Simulation summary

low-density amorphous InGaZnO4 (5.53 g/cm³), In atom (with a share of the trapped electrons; neighbours O at 2.16, 2.16, 2.20 and 2.25 Å; nearest metal Ga at 2.65 Å; 1.69 Å from the defect) at an O vacancy (charge 0; the missing O was bonded to 3 In and 1 Ga; nearest metals In at 1.7 Å, Ga at 1.8 Å, In at 2.4 Å, In at 2.6 Å and Zn at 3.3 Å) by r2SCAN meta-GGA (remark: such values missed their lab check, which had only other elements; a learned potential made the glass) -> ¹¹⁵In NQCC (C_Q) 240 MHz, electric-field-gradient (EFG) asymmetry η 0.36